CCSD(T)//PBE0-D3(BJ) gives the gas-phase reaction SeMe2 + H2O → SeMe(OH) + CH4 (remark: not checked against measurements) a ΔH_rxn at 298 K of 54.2 kJ mol⁻¹. PBE0-D3(BJ) gives the gas-phase reaction cyclo[CH(CH2CH3)CH2CH2CH2CH2CH2] → cyclo[C(CHCH3)CH2CH2CH2CH2CH2] + H2 (remark: not checked against measurements) a Δ_rH(298 K) of 125.4 kJ mol⁻¹ and an entropy of reaction at 298 K and 1 bar of 126 J/(mol K). optB88-vdW//PBE0-D3(BJ) predicts that the gas-phase reaction Nb(CH3O)5 → NbO(CH3O)4 + CH3 (remark: not checked against measurements) has a Δ_rH(298 K) of 345.9 kJ mol⁻¹. PBE0-D3(BJ)//ωB97X-D3(BJ) predicts that the exchange reaction In(CH3)3(g) + SiH2Cl2(g) → In(CH3)2Cl(g) + SiH2ClCH3(g) (remark: not checked against measurements) has a Δ_rH(298 K) of -78.7 kJ mol⁻¹. ωB97M-V//PBE0-D3(BJ) in PySCF predicts that the gas-phase reaction SiH3(OtBu) → SiH2 + tBuOH (remark: not checked against measurements) has a ΔH_rxn at 298 K of 307.6 kJ mol⁻¹. PW6B95-D3(BJ)//ωB97X-D3(BJ) predicts that the gas-phase oxidative addition RhCp(CO) + CH3CH2I → Rh(C2H5)CpI(CO) (remark: the same calculation in ωB97M-V missed its lab check on transition metals' reaction enthalpies) has a Δ_rH(298 K) of -186.6 kJ mol⁻¹. ωB97M(2)//PBE0-D3(BJ) predicts that the gas-phase reaction Co(acac)2 + HF → CoF(acac) + Hacac (acac: acetylacetonato) (remark: not checked against measurements) has a ΔH_rxn at 298 K of 87.0 kJ mol⁻¹. optB88-vdW//PBE0-D3(BJ) predicts that the gas-phase reaction SiI3N(C(CH3)(NCH(CH3)2))(CH(CH3)2) → SiI3NHCH(CH3)2 + CH3CH(CH3)NCCH2 (remark: not checked against measurements) has a Δ_rH(298 K) of 135.6 kJ mol⁻¹.